First-principles data

Al,Ga-codoped t-ZrO2 (P42/nmc) with 3.12% Al and 3.12% Ga on the cation sublattice and 1.56% of O sites vacant for charge compensation, zero stress, one Zr30AlGaO63 special quasirandom structure (SQS)
functional: hybrid DFT (HSE06)
remark: not checked against measurements
average high-frequency dielectric constant ε_∞: 4.64

polar orthorhombic (Pca21) ZrO2 with La on 6.25% of the cation sites and compensating vacancies on 1.56% of the O sites, zero stress, one Zr30La2O63 special quasirandom structure (SQS)
functional: hybrid DFT (HSE06)
remark: not checked against measurements
average high-frequency dielectric constant ε_∞: 4.64

tetragonal P42/nmc ZrO2 with La substituting 6.25% of the cation sites and H substituting 3.12% of the anion sites, zero stress, one Zr30La2O62H2 special quasirandom structure (SQS)
functional: DFT (PBEsol)
remark: not checked against measurements
average high-frequency dielectric constant ε_∞: 5.58

polar orthorhombic HfO2 whose cation sites are 3.12% La and 3.12% Al, with 1.56% of the O sites vacant to compensate, zero stress, one Hf30LaAlO63 special quasirandom structure (SQS)
functional: r2SCAN+rVV10
remark: not checked against measurements
average high-frequency dielectric constant ε_∞: 4.70